Simulation summary

At the TPSS level, Fᵢ⁰ in ordered Ge₀.₈₇₅Si₀.₁₂₅ in P3m1, #156 (32-atom cell) shows a calculated energy of the lowest unoccupied state relative to the highest occupied state of 0.000 eV.